Simulation summary

HSE06 gives SrZnF$_5$ in C2/c a calculated bandgap of 1.4 eV.

HSE06 gives K(NH$_3$)$_2$Br in C2/c a calculated bandgap of 5.4 eV.

HSE06 predicts that FeP$_3$ in Im$\bar{3}$ has a calculated bandgap of 0.0 eV.

r2SCAN+rVV10 gives C$_5$H$_9$N$_3$O$_2$ in P2$_1$/c a calculated bandgap of 4.6 eV.

HSE06 predicts that Na2CuMgBr5 in Cmc21 has a calculated bandgap of 3.4 eV.

HSE06 gives GdLuSb$_2$ in R$\bar{3}$m a calculated bandgap of 0.0 eV.

HSE06 gives Sc$_2$PtGe$_2$ in P4/mbm a calculated bandgap of 0.0 eV.

r2SCAN gives Ta$_2$NbAl$_2$ in P4/mbm a calculated bandgap of 0.0 eV.